{"compound": "Cd8Se3Te5", "space_group": "Pm", "system": "Pm order with 46% unlike pairs", "method": "MACE-MPA-0 (machine-learned potential)", "E_form [eV per atom]": -0.53}
{"compound": "tetragonal AlNbO4", "space_group": "P-4m2", "method": "GGA-PBE", "E_form [eV per atom]": -2.62}
{"compound": "rhombohedral Nb2Cu3Ag", "space_group": "R-3m", "method": "GGA-PBE", "E_form [eV per atom]": 0.26}
{"compound": "trigonal CdHg2SeTe2", "space_group": "P3m1", "method": "r²SCAN", "E_form [eV per atom]": -0.35}
{"compound": "rhombohedral ordered CdS0.8Se0.2", "space_group": "R3m", "method": "PET-MAD-S 1.6 (machine-learned potential)", "E_form [eV per atom]": -0.81}
{"compound": "monoclinic Sn2GeN4", "space_group": "P2_1/m", "method": "GGA-PBEsol", "E_form [eV per atom]": 0.13}
{"compound": "orthorhombic TiMoGeSi3", "space_group": "Amm2", "method": "MS2", "remark": "doubtful: it includes the strain energy of another functional's geometry", "E_form [eV per atom]": -0.29}
{"compound": "tetragonal ordered Hf0.2Zr0.8N", "space_group": "I4/m", "method": "revPBE", "E_form [eV per atom]": -1.82}
{"compound": "ZnGe2SnTe5", "space_group": "P3m1", "method": "PET-OMat-S (machine-learned potential)", "remark": "doubtful: it includes the strain energy of another functional's geometry", "E_form [eV per atom]": -0.13}
{"compound": "CoFe", "space_group": "Fd-3m", "method": "r²SCAN", "remark": "doubtful: it includes the strain energy of another functional's geometry", "E_form [eV per atom]": 0.07}
{"compound": "tetragonal Al3PAs2", "space_group": "I-4m2", "method": "LDA", "remark": "doubtful: it includes the strain energy of another functional's geometry", "E_form [eV per atom]": -0.50}
{"compound": "hexagonal ThCu2H2", "space_group": "P6/mmm", "method": "MS2", "E_form [eV per atom]": -0.26}
{"compound": "tetragonal BiRhO2S", "space_group": "P4mm", "method": "GGA-PBE", "E_form [eV per atom]": -0.62}
{"compound": "trigonal Sc2Ge2Te5", "space_group": "P-3m1", "method": "vdW-DF-cx", "remark": "doubtful: it includes the strain energy of another functional's geometry", "E_form [eV per atom]": -0.73}
{"compound": "orthorhombic ordered PtGe0.5Si0.5", "space_group": "Pmma", "method": "PET-OMat-S (machine-learned potential)", "E_form [eV per atom]": -0.47}
{"compound": "2H-SiC", "space_group": "P63mc", "system": "started as wurtzite", "expt.": "SiC (phase not stated): formation enthalpy -65.3 kJ/mol (298 K, marked uncertain)", "method": "PW91", "remark": "doubtful: it includes the strain energy of another functional's geometry", "E_form [eV per atom]": -0.28}